Simulation summary

PBEsol (partly with r²SCAN force constants) + T-matrix and Boltzmann transport predicts that H on O's site in MgO (space group Fm-3m) (charge +1, no free-carrier scattering) (remark: the same calculation in r2SCAN missed its lab check on dopants that give free carriers; the defect's scattering is probably a little low) has a defect concentration nd that lowers κL by 10% at 300 K of 9.6e+19 cm^-3.
r²SCAN on r²SCAN+rVV10 geometries gives a surface Mo atom (bonded to 10 Mo, and to O of the adsorbate; level with the adsorbate-free surface's top heavy atom; one of 3 alike) beside intact adsorbed tBuCOOH on pristine molybdenum (110) substrate (surface coverage 0.89 nm⁻²) a ground-state Bader charge of Mo of 0.20 e, a Bader charge of Mo with the core hole (hole charge included) of -0.23 e and a spread of the Mo 3d5/2 initial-state shifts across like atoms (highest minus lowest) of 0.09 eV.
scalar-relativistic r²SCAN gives the Be–Os pair (neutral atoms, isolated) (most stable electronic state found within the spin-unrestricted approach) a number of excess majority-spin electrons at a distance of 0.45 Å of 0.00, a number of excess majority-spin electrons at a distance of 0.5 Å of 0.00, a number of excess majority-spin electrons at a distance of 0.6 Å of 0.00, a number of excess majority-spin electrons at a distance of 0.7 Å of 0.00, a number of excess majority-spin electrons at a distance of 0.8 Å of 0.00 and a number of excess majority-spin electrons at a distance of 0.9 Å of 0.00.
PBEsol ΔSCF on r²SCAN geometries gives C on O's site next to interstitial Cu in alpha-quartz SiO2 (space group P3221) (charge -1, atom: Cu with 2 O at 1.79 to 1.87 Å, part of the defect) (remark: such values missed their lab check, which had only other elements) a Cu 2p core-level shift with respect to the copper interstitial in the +1 charge state of -2.32 eV.
PBE0-D3(BJ)//ωB97X-D3(BJ) predicts that gaseous V(OiPr)3 (name: triisopropoxovanadium) (remark: not checked against measurements) has a vertical IE of 7.06 eV, an adiabatic ionisation potential (AIP) of 6.27 eV, an EA (vertical) of 0.09 eV, an EA_ad of 0.84 eV and an anion vertical electron detachment energy (VEDE) of 1.59 eV.
r²SCAN gives an aluminum–nitrogen defect pair (Al_Ge–N_Ge) in diamond-cubic germanium (space group Fd-3m, cubic) (at the measured lattice, charge -2, atom: Ge with 1 N at 1.91 Å and 3 Ge at 2.44 to 2.55 Å, 1.9 Å from the defect) a ground-state Bader charge of Ge of 0.52 e and a change in Ge Bader charge relative to the perfect crystal of 0.52 e.
optB88-vdW//rev-vdW-DF2 predicts that Ir(CH2CHCHCH2)* → Ir(CH2CHCCH2)* + H* on Ir(211) (remark: the same calculation in rev-vdW-DF2 missed its lab check) has a barrier height from the adsorbed reactant to the transition state of 0.86 eV.
r²SCAN + T-matrix and Boltzmann transport predicts that W on Si's site in zinc-blende GeSi (space group F-43m) (ordered model, neutral, 2 unpaired electrons, 1e20 defects/cm³) (remark: this method missed its lab check; leaves out scattering by the defect's spin or reorientation; the real, disordered material conducts heat much less well) has a lattice thermal conductivity at 300 K with defect scattering from the mass difference only of 42.7 W/m·K and a lattice thermal conductivity at 300 K with defect scattering from force-constant changes only of 64.8 W/m·K.
r²SCAN on r²SCAN+rVV10 geometries gives a surface O atom (bonded to 2 Al, and to Al of the adsorbate; level with the adsorbate-free surface's top heavy atom; one of 3 alike) beside the adsorbed product of the step O-H* + (O)2AlCl* → (O)3Al* + HCl (earlier: AlCl3 monomer binds at O-H and loses Cl as HCl, then the grafted group loses Cl as HCl to another O-H) on α-Al2O3 (0001) (hydroxylated, bridging OH: 15.3 nm⁻²) (surface coverage 0.73 nm⁻²) (remark: the product may have lower forms) a ground-state Bader charge of O of -1.65 e, a Bader charge of O with the core hole (hole charge included) of -0.92 e and a spread of the O 1s initial-state shifts across like atoms (highest minus lowest) of 0.22 eV.
ωB97M-V//ωB97X-D3(BJ) gives gaseous SnCl2I2 (name: dichlorodiiodotin) an energy change on structural relaxation of the cation after vertical ionization of -0.60 eV and an energy of the relaxed anion relative to the anion at the neutral geometry of -1.11 eV.
PBE0-D3(BJ)/SMD//B3LYP-D4 with 12 explicit outer waters predicts that the acid dissociation [HfCl(OH)(H2O)6]²⁺ ⇌ [HfCl(OH)2(H2O)4]⁺ + H2O + H⁺ in water (remark: the same calculation in ωB97M-V/SMD missed its lab check; the method's mean absolute error on like measurements is 2.2 log units) has an acid ionization constant (pK_a) at 25 °C of -2.3.
optB88-vdW//rev-vdW-DF2 gives the SiF4/TiSi2(021) adsorption system (C49 phase, Si outermost layer, axes ordered a < c < b) (remark: the same calculation in rev-vdW-DF2 missed its lab check) an adsorption energy (negative values indicate binding) of -0.26 eV and a formation energy w.r.t. HF(g) + SiH4(g) + H2(g) of -5.62 eV.